Computed values

When chromium disilicide (CrSi2) [P6222] (C40-type structure, fully relaxed shear deformation in the (11-21)[1-100] system) is calculated with HSE06 on r²SCAN geometries (remark: on a coarse k-mesh that may miss the band edges), the E_g at the highest stress reached with r2SCAN is 0.88 eV.
When interstitial H in the near-interface region of the HfO2/GaN(0001) system (a-HfO2 on Ga-face GaN(0001), interface 1, 1.3 Å into the a-HfO2, 1 O neighbours for q = +1, 2 Hf for q = -1) is calculated with HISS (remark: one site in one model; one charge is only metastable; the H stays a proton, with its electrons on the stack's own atoms; the same calculation in HSE06 missed its lab check), the (+1/0) charge transition level above the VBM of GaN is 4.62 eV.
When gaseous Si(SiCl3)Cl (name: chloro(trichlorosilyl)silicon) is calculated with G0W0@ωB97X-D3(BJ)//ωB97X-D3(BJ), the IE of occupied level 1, numbered from the top with degenerate levels merged is 9.2 eV, the IE of occupied level 2, numbered from the top with degenerate levels merged is 11.9 eV, the IE of occupied level 3, numbered from the top with degenerate levels merged is 12.2 eV, the IE of occupied level 4, numbered from the top with degenerate levels merged is 12.8 eV, the IE of occupied level 5, numbered from the top with degenerate levels merged is 13.1 eV and the IE of occupied level 6, numbered from the top with degenerate levels merged is 14.1 eV.
We ran harmonic transition-state theory on rev-vdW-DF2 on the reaction Al(CH3CH(CH2)CH3)3* → Al(CH3CH(CH2)CH3)2* + CH3CH(CH2)CH3* on Al/Ni-terminated NiAl(110) precovered with 1.2 iPr-amd per nm² (1.64 nm² cell, iPr-amd: N,N'-diisopropylacetamidinate) (remark: this method missed its lab check on clean surfaces' barriers; it may split as it lands; getting through the layer probably has a higher barrier; may be too fast, as any rise to the separated fragments isn't counted) and found that its log₁₀ of the forward rate constant k_f (s⁻¹) at 200 °C is 6.6, its log₁₀ of the forward rate constant k_f (s⁻¹) at 300 °C is 7.2 and its log₁₀ of the forward rate constant k_f (s⁻¹) at 400 °C is 7.6.
When the bimolecular oxidative-addition reaction between Pt(CH3)2(CO)2(g) and H2O(g) producing PtH(CH3)2(OH)(CO)2(g) is calculated with transition-state theory with Eckart tunneling on ωB97M-V//ωB97X-D3(BJ) (remark: this method missed its lab check on rates; may be far slower at low pressure), the log10 of the high-pressure-limit rate constant (cm³ molecule⁻¹ s⁻¹) at 100 °C is -54.1, the log10 of the high-pressure-limit rate constant (cm³ molecule⁻¹ s⁻¹) at 200 °C is -45.6, the log10 of the high-pressure-limit rate constant (cm³ molecule⁻¹ s⁻¹) at 300 °C is -40.0 and the log10 of the high-pressure-limit rate constant (cm³ molecule⁻¹ s⁻¹) at 400 °C is -36.0.
When the gas-phase formation of Si(OCH3)2(OH)2 and CH3OH from Si(OCH3)3(OH) and H2O by protonolysis is calculated with PBE0-D3(BJ)//ωB97X-D3(BJ), the heat of reaction ΔH at 298 K is 2.4 kJ/mol.
When an ordered monolayer of the sulfonic acid C6H6O3S (R-SO3H → RSO3* + ½ H2, R = phenyl) on bare Ag(111) (3.97 molecules per nm², 2 per cell) is calculated with rev-vdW-DF2 (remark: this kind of calculation missed its lab check; such changes were mostly too negative), the WF shift vs. uncoated substrate is -1.12 eV.
When Si-doped wurtzite Al0.75Sc0.25N with Si on 6.25% of cation sites and charge-compensating vacancies on 2.08% of cation sites (film orientation (0001), -1% biaxial strain, single quasi-random Al32Sc12Si3N48 supercell, lowest unconstrained path located for switching 48 formula units) is calculated with HSE06 on r²SCAN+rVV10 geometries (remark: not checked against measurements), the barrier height for polarization switching is 68.0 meV per formula unit.